r²SCAN gives a Ga atom (bonded to 5 O; to 4 O without the defect; 2.52 Å from the defect) at interstitial H (charge -1; as a hydroxyl; nearest metals Ga at 2.5 Å, Ga at 2.5 Å, Ga at 2.5 Å, Zn at 2.6 Å and Ga at 3.2 Å) in amorphous Ga-Zn-O with Ga:Zn = 5:1 (remark: such values missed their lab check; a learned potential made the glass; metals trap two of the electrons) a ⁷¹Ga QCC (C_Q) of 18.9 MHz and a quadrupolar asymmetry parameter η$_{Q}$ of 0.37.
LAK on r2SCAN geometries gives a Ga atom (bonded to 5 O; 2.45 Å from the defect) at an O vacancy holding one H (charge +1; as H on metal; the missing O was bonded to 3 In and 1 Ga; nearest metals In at 2.1 Å, In at 2.1 Å, Ga at 2.4 Å, In at 2.6 Å and In at 3.6 Å) in amorphous In-Ga-O with In:Ga = 3:1 (remark: such values missed their lab check; a learned potential made the glass) a ⁷¹Ga QCC (C_Q) of 38.3 MHz.
LAK on r2SCAN geometries gives a Ga atom (bonded to 5 O at 1.88 to 1.97 Å) in amorphous In-Ga-O with In:Ga = 1:5 (pristine structure from quench run 7) (remark: such values missed their lab check; a learned potential made the glass) a ⁷¹Ga QCC (C_Q) of 19.6 MHz.
LAK on r2SCAN geometries predicts that a Ga atom (bonded to 5 O; 3.63 Å from the defect) at an O vacancy holding two H (charge +2; as one H on metal and a hydroxyl; the missing O was bonded to 3 Ga; nearest metals Ga at 1.8 Å, Ga at 1.8 Å, Ga at 2.3 Å, Ga at 2.9 Å and Ga at 3.3 Å) in amorphous Ga2O3 (remark: such values missed their lab check; a learned potential made the glass) has a ⁷¹Ga QCC (C_Q) of 19.1 MHz.
r²SCAN predicts that a Ga atom (bonded to 4 O; 3.20 Å from the defect) at interstitial H (charge -1; as H on metal; nearest metals In at 1.9 Å, In at 1.9 Å, Ga at 3.2 Å, Ga at 3.3 Å and Ga at 3.3 Å) in amorphous In-Ga-Zn-O (In:Ga:Zn = 3:1:1) (remark: such values missed their lab check; a learned potential made the glass; usually not the lowest form at this charge) has a ⁷¹Ga QCC (C_Q) of -18.8 MHz and a quadrupolar asymmetry parameter η$_{Q}$ of 0.71.
LAK on r2SCAN geometries gives a Ga atom (bonded to 5 O; 2.51 Å from the defect) at interstitial H (charge +1; as a hydroxyl; nearest metals Ga at 2.5 Å, In at 2.5 Å, Ga at 2.8 Å, Zn at 2.9 Å and In at 2.9 Å) in amorphous In-Ga-Zn-O (In:Ga:Zn = 2:1:3) (remark: such values missed their lab check; a learned potential made the glass) a ⁷¹Ga QCC (C_Q) of -7.9 MHz.
r²SCAN gives a Ga atom (bonded to 4 O; 3.51 Å from the defect) at an O vacancy (charge 0; the missing O was bonded to 3 Ga; nearest metals Ga at 1.5 Å, Ga at 1.7 Å, Ga at 2.5 Å, Ga at 3.3 Å and Ga at 3.5 Å) in amorphous In-Ga-Zn oxide (In:Ga:Zn = 1:4:1) (remark: such values missed their lab check; a learned potential made the glass) a ⁷¹Ga QCC (C_Q) of 21.5 MHz and a quadrupolar asymmetry parameter η$_{Q}$ of 0.23.
LAK on r2SCAN geometries gives a Ga atom (bonded to 4 O; 3.60 Å from the defect) at interstitial H (charge -1; as a hydroxyl; nearest metals Zn at 2.4 Å, Zn at 2.5 Å, Ga at 2.6 Å, Ga at 2.8 Å and Zn at 3.0 Å) in amorphous Ga-Zn-O with Ga:Zn = 1:1 (remark: such values missed their lab check; a learned potential made the glass; metals trap two of the electrons; includes a lasting rearrangement of the glass) a ⁷¹Ga QCC (C_Q) of -16.2 MHz.